Calculated properties

## Ta5W4Mo (P4/mmm, tetragonal), Hf incorporated on the Ta sublattice (Hf_Ta) (site 3 of 3), 1/20 substitution
DFT-r2SCAN results
average DOS within approximately ±0.4 eV of the Fermi level: 0.779 states/eV per atom

## ScPdCu (Cmcm), neutral Pd vacancy, 36-atom cell, from the pure elements
PET-OMat-S (machine-learned potential) results
E_f: 2.16 eV

## cubic rhenium trioxide, Br incorporated on the O sublattice (Br_O), 1/24 substitution
SCAN+rVV10 results
remark: doubtful: it includes the strain energy of another functional's geometry
substitutional energy: 3.45 eV

## Al3In2GaP4As2 (Cm, monoclinic)
DFT-HSE06 results
ΔHf: -0.53 eV atom⁻¹

## SiSb4Te7 (P-3m1), Sn substituting for Sb (site 1 of 2), 1 in 12
r2SCAN+rVV10 results
a-axis lattice constant: 4.236 Å
unit cell dimension c: 23.85 Å
average of the 6 shortest interatomic distances from the doping site: 3.118 Å
lattice volume change on a per-atom basis: -0.606 %

## In2Ga2PSb3 (P3m1, trigonal)
DFT-r2SCAN results
a-axis lattice constant: 4.355 Å
unit cell dimension c: 14.41 Å
crystallographic density Dx: 5.372 g/cc
avg. NN distance rNN: 2.600 Å
minimum interatomic distance: 2.383 Å

## Ta8W(100) surface (I4/mmm, tetragonal), 14.7 Å thick
PET-OMAD-S (machine-learned potential) results
surface energy σ: 2.70 J m-2

## Sc5CoGa4(110) surface (P4/mmm, tetragonal), 9.1 Å thick
DFT-PBEsol results
surface energy σ: 1.39 J m-2

## Ba2AuP (R-3m, rhombohedral), neutral H in an interstitial position (H_i), relative to the pure elements, supercell of 28 atoms
DFT (LDA) results
remark: doubtful: it includes the strain energy of another functional's geometry
E_f: -0.49 eV

## SrMgPt2Si2(11-20) surface (P-3m1, trigonal), 8.5 Å thick
DFT-HSE06 results
remark: doubtful: it includes the strain energy of another functional's geometry
surface energy σ: 1.07 J m-2

## Mg3Y3Cu2Ga (P-62m)
DFT-PBEsol results
bulk modulus B0: 64 GPa

## Sr2AuIn3 (Cm)
r2SCAN+D3(BJ)-ATM results
average DOS within approximately ±0.4 eV of the Fermi level: 0.432 states/eV per atom

## Y6Se2S3 (P-1, triclinic), neutral Se antisite on the Y site (Se_Y) (next to 3 S and 3 Se), supercell of 33 atoms
DFT-PBEsol results
remark: doubtful: it relaxed to a cell whose proportions differ from the given one's by over 8%
average DOS within approximately ±0.4 eV of the Fermi level: 0.580 states/eV per atom

## Ni2SnTe2 (P6_3/mmc, hexagonal), freestanding sheet, 3L
HSE06+D3(BJ) results
workfunction: 5.17 eV

## PuZnGa (Imma)
DFT-PBEsol results
crystallographic density Dx: 11.66 g/cc
avg. NN distance rNN: 2.775 Å
a-axis lattice constant: 5.167 Å
b: 5.522 Å
unit cell dimension c: 7.571 Å
mean Zn–neighbor distance (6 nearest neighbors): 2.645 Å

## CdZnGe2As4 (I-4, tetragonal)
DFT-r2SCAN results
calculated E_gap: 0.32 eV

## Ba6IrPtAu2 (R3, rhombohedral)
PET-MAD-S 1.6 (machine-learned potential) results
bulk modulus B0: 28 GPa

## GaAl4As5 (I-4m2)
DFT-r2SCAN results
remark: doubtful
average electron effective mass: 0.33 m₀

## InGeS3 (C2/m), sheet, 1 layer
HISS results
E_vac − E_VBM: 6.42 eV

## Mg3Ir2RhIn3 (P-62m), neutral B interstitial, 27-atom cell, from the pure elements
DFT-PBEsol results
E_f: -0.66 eV

## RhPt3Al4 (R3, rhombohedral)
rev-vdW-DF2 results
average DOS within approximately ±0.4 eV of the Fermi level: 0.412 states/eV per atom

## Ni10Sn3 (P6_3/m, hexagonal)
MS0 results
remark: doubtful: it includes the strain energy of another functional's geometry
ΔHf: -0.10 eV atom⁻¹

## PtTe (R-3m, rhombohedral)
HSE06+D3(BJ) results
average DOS within approximately ±0.4 eV of the Fermi level: 0.359 states/eV per atom

## CoNi7 (Fm-3m, cubic)
MEAM (force field) results
isotropic shear modulus μ (Hill approximation): 94.16 GPa
Young's modulus E in the Hill approximation: 243.3 GPa
elastic stiffness c11: 272.8 GPa
elastic stiffness c12: 156.1 GPa
elastic stiffness c44: 129.8 GPa
max. Γ phonon freq. (computed cell): 320.5 1/cm